Calculated properties

formula, symmetry, system, functional, result
MgZn2Te3, #44, -, r2SCAN+rVV10, mean atomic volume 29.8 Å³ per atom
TaNi2Te3, #11, -, r2SCAN+rVV10, formation enthalpy -0.38 eV atom⁻¹
ordered Hg0.8Cd0.2Se, #82, (110) slab, DFT-r2SCAN, E_surf 0.26 J m⁻²
Ca3NiZr4(AsO4)8, #42, -, B3LYP, density 4.61 g/cm3; energy relative to competing phases 51 meV atom⁻¹
Sr3B2S6, #15, "neutral B vacancy, B-rich", DFT-r2SCAN, formation energy 2.97 eV
TbPd2Ge, Pnma, -, DFT-r2SCAN, density 10.11 g/cm3; energy relative to competing phases -10 meV atom⁻¹; electronic density of states at the Fermi level N(EF) 0.33 per eV per atom
6H-SiC, -, substitutional Ni impurity at the Si site, "the study of a defect (r2SCAN, against HSE06's band edges)", "defect formation energy (DFE) with EF at the center of the band gap, under defect-favoring growth conditions 4.16 eV"
SrMg9Au2, #141, -, DFT-r2SCAN, shear modulus G 25 GPa; Young's modulus E 64 GPa